Simulation summary

| Compound | Symmetry | Theory | Energy above the convex hull [meV/atom] |
|---|---|---|---|
| triclinic F$_{11}$OV$_{3}$ | No. 2 | r2SCAN+U+rVV10 | 13 |